DFT results

Compound, Space group, Method, Remark, Formation energy referenced to the Fm-3m phases of ScSe and ScN [meV per atom]
Sc4Se3N, Pm-3m, GGA-PBE, doubtful: the cell and its end members may not have kept one structure, 330.6